At the r²SCAN+rVV10 level, 1L-CdPSe<sub>3</sub>/1L-SnS shows an E<sub>bind</sub> of 15.3 meV/Å^2, a d<sub>interlayer</sub> of 3.45 Å and an interfacial dipole of -0.0199 eV. According to r²SCAN+rVV10, Pnma GdAlO3(001) on Immm CsS(101), fit 3 has a work per unit area to separate the interface into two free surfaces of 0.726 J/m², a minimum interfacial distance of 2.79 Å and an interfacial dipole of 3.57 eV. At the r²SCAN+rVV10 with HSE06 band edges level, a triclinic HfZrO<sub>4</sub>(101) [baddeleyite (-101)]/hexagonal BN(0001) junction shows a VBM of HfZrO<sub>4</sub> relative to BN of -1.16 eV and a CBM of HfZrO<sub>4</sub> relative to BN of -1.31 eV. According to r²SCAN+rVV10, monoclinic ZrSe<sub>3</sub>(001) deposited on trigonal CaZn<sub>2</sub>As<sub>2</sub>(0001) has a work per unit area to separate the interface into two free surfaces of 0.606 J/m², a minimum interfacial distance of 2.63 Å and an interfacial dipole of 0.464 eV. According to r²SCAN+rVV10, Ag(111) on BaO-ended BaTiO3(001) (cubic perovskite structure) has a vertical distance across the interface of 3.20 Å. According to r²SCAN+rVV10 with HSE06 band edges, F-43m BN(110) on Fd-3m Ge(111), fit 2 has a VBM of BN relative to Ge of -3.04 eV and a CBM of BN relative to Ge of 2.08 eV. According to r²SCAN+rVV10, Im-3m Fe(100) on Fm-3m MgO(100) has a minimum interfacial distance of 2.10 Å and an interfacial dipole of 1.88 eV. At the HSE06 + SOC level, CdSe/Zn0.625Mg0.375Se0.1875Te0.8125 on CdSe(110) shows a CBM of Zn<sub>0.625</sub>Mg<sub>0.375</sub>Se<sub>0.1875</sub>Te<sub>0.8125</sub> relative to CdSe of 1.19 eV, a VBM of CdSe relative to Zn<sub>0.625</sub>Mg<sub>0.375</sub>Se<sub>0.1875</sub>Te<sub>0.8125</sub> of -0.429 eV, a calculated band gap of CdSe of 1.39 eV and a calculated band gap of Zn<sub>0.625</sub>Mg<sub>0.375</sub>Se<sub>0.1875</sub>Te<sub>0.8125</sub> of 2.15 eV. According to r²SCAN+rVV10, 1L-Bi<sub>2</sub>Te<sub>3</sub>/1L-MoO<sub>3</sub> (remark: unreliable, as it has next to no gap) has an E<sub>bind</sub> of 11.4 meV/Å^2 and a d<sub>interlayer</sub> of 3.10 Å. At the r²SCAN+rVV10 level, Ibam Ba2ZnAs2(010) on F-43m InSb(110) shows a work per unit area to separate the interface into two free surfaces of 0.450 J/m², a minimum interfacial distance of 2.85 Å and an interfacial dipole of -1.54 eV. At the DFT-r2SCAN level, TiCo<sub>4</sub>Ga<sub>3</sub> in I4/mmm, no. 139 shows a ΔH<sub>f</sub> of -0.34 eV atom⁻¹. At the DFT-r2SCAN level, a HfCuGeAs(1 1 0) slab in P4/nmm, no. 129 shows a work function Φ of 4.27 eV.